First-principles data

MnCr2Se4 (Fd-3m), neutral O interstitial, 28-atom cell
functional: LDA+U
net spin moment of the cell: 44 μB
largest spin moment on one atom: 4.511 μB

NaAgMnTe₂ (P3m1), Bi_Te (next to 1 Ag and 3 Mn), 1/12 substitution
functional: r2SCAN+rVV10
remark: not the ground state
net spin moment of the cell: 29 μB
largest spin moment on one atom: 4.535 μB

Sr₂Cu₂HfSe₅ (C2/m), Co_Cu, dopant: Co, 25%
functional: PBEsol
net spin moment of the cell: 2 μB
largest spin moment on one atom: 1.611 μB

rock-salt BaO (Fm3̄m), Si_O, dopant: Si, 6.25%
functional: r²SCAN
net spin moment of the cell: 2 μB

w-InN, Mo_In, 1/18 substitution
functional: r²SCAN
remark: doubtful: the moment doesn't fit the electron count, so bands are partly filled on this k-mesh
net spin moment of the cell: 2.038 μB
largest spin moment on one atom: 1.494 μB

MnZn₃Te₄ (P4̄2m), Bi_Te, 1/16 substitution
functional: MS1
net spin moment of the cell: 0.931 μB
largest spin moment on one atom: 4.309 μB

CaSiN2 (I-42d), Sb substituting for Si, 1 in 16
functional: PBEsol
net spin moment of the cell: 1 μB
largest spin moment on one atom: 0.112 μB

MnSe₂O₅ (C2/c), Seᵢ⁰, 32-site supercell
functional: optPBE-vdW
net spin moment of the cell: 20 μB
largest spin moment on one atom: 4.490 μB

Ba₂LaTaO₆ (R3̄), Sr_La, 1/4 substitution
functional: PBEsol
net spin moment of the cell: 1 μB
largest spin moment on one atom: 0.053 μB

Na2H4BO4Cl (P4/nmm), Te substituting for Cl, 1 in 4
functional: r2SCAN+rVV10
net spin moment of the cell: 1 μB
largest spin moment on one atom: 0.363 μB

L12 CrPt3 (Pm-3m), Ta substituting for Cr, 1 in 8
functional: PBEsol
remark: doubtful
net spin moment of the cell: 19.39 μB

SrBi₂O₄ (C2/m), As_O (site 3 of 4), 1/16 substitution
functional: PBEsol
net spin moment of the cell: 1 μB
largest spin moment on one atom: 0.803 μB

MnZnTi₂O₆ (R3), In_Zn, 1/4 substitution
functional: HSEsol
remark: doubtful: the run may have ended in a false, metastable or unconverged electronic or spin state
net spin moment of the cell: 19 μB

Rb₂K₂HgP₂ (R3̄m), In_Hg, 1/4 substitution
functional: HSE06
remark: doubtful
net spin moment of the cell: 1 μB

NiWO₄ (P2/c), Pd_Ni, dopant: Pd, 12.5%
functional: r²SCAN
remark: not the ground state
net spin moment of the cell: 12 μB
largest spin moment on one atom: 1.676 μB

NaY2AgSe4 (P2/m), Co substituting for Ag, 1 in 4
functional: r²SCAN
net spin moment of the cell: 2 μB
largest spin moment on one atom: 1.917 μB

Ti₄Cu₂O (Fd3̄m), Ge_Cu, 1/8 substitution
functional: HSEsol
net spin moment of the cell: 5.583 μB
largest spin moment on one atom: 0.550 μB

EuHgSnS₄ (Ama2), Sn_Hg⁰, 28-site supercell
functional: HSEsol
net spin moment of the cell: 28 μB
largest spin moment on one atom: 6.917 μB

RbCrSnSe₄ (Pm), V_Se⁰ (site 3 of 4), 28-site supercell
functional: PBEsol
net spin moment of the cell: 12 μB
largest spin moment on one atom: 2.928 μB

LuO2 (C2/m), Ca substituting for Lu, 1 in 8
functional: r2SCAN+rVV10
net spin moment of the cell: 1 μB
largest spin moment on one atom: 0.103 μB

hexagonal YGaO₃ (P6₃cm), P_O (site 3 of 4), 1/18 substitution
functional: PBEsol+SOC
net spin moment of the cell: 1.003 μB
largest spin moment on one atom: 0.241 μB
largest orbital moment on one atom, in size: 0.001 μB

RbVP2S7 (C2), neutral V interstitial, 33-atom cell
functional: r²SCAN
net spin moment of the cell: 5 μB
largest spin moment on one atom: 1.785 μB

Ti₂Pt₂InSb (I4̄2d), Ti_Pt⁰, 24-site supercell
functional: mBJ
net spin moment of the cell: 4 μB
largest spin moment on one atom: 1.209 μB

GaAl₃P₃As (Pm), Al_P⁰ (next to 3 Al and 1 Ga), 32-site supercell
functional: PBEsol
remark: doubtful: the moment doesn't fit the electron count, so bands are partly filled on this k-mesh
net spin moment of the cell: 1.472 μB
largest spin moment on one atom: 0.122 μB

Ir₇Co (Fm3̄m), Rh_Co, 1/4 substitution
functional: PBEsol
remark: doubtful
net spin moment of the cell: 5.239 μB

UCu₅ (F4̄3m), V_Cu⁰ (16-fold site), 24-site supercell
functional: HSE06
remark: doubtful: the cells may be in different spin or electronic states, so their differences needn't come from the stated change
net spin moment of the cell: 10.76 μB

Ga₂MnWO₈ (Cmmm), Sn_Ga, 1/8 substitution
functional: r2SCAN-L
net spin moment of the cell: 12.93 μB
largest spin moment on one atom: 2.869 μB

VW₂TaS₈ (P3m1), v_W⁰ (site 1 of 2), 36-site supercell
functional: PBEsol
remark: doubtful
net spin moment of the cell: 2.676 μB

CsC2O2 (C2/m), N substituting for C, 1 in 16
functional: r2SCAN+D3(BJ)
net spin moment of the cell: 1 μB
largest spin moment on one atom: 0.201 μB

rock-salt MgSe (Fm-3m), Re substituting for Mg, 1 in 16
functional: PBEsol
net spin moment of the cell: 0.998 μB
largest spin moment on one atom: 0.803 μB

Ba2WO3F4 (Cc), Br substituting for O (site 3 of 3), 1 in 12
functional: optB88-vdW
net spin moment of the cell: 1.004 μB
largest spin moment on one atom: 0.596 μB

Cu4O3 (I41/amd), Cd substituting for Cu (4-fold site), 1 in 16
functional: HSE06
net spin moment of the cell: 6.996 μB
largest spin moment on one atom: 0.698 μB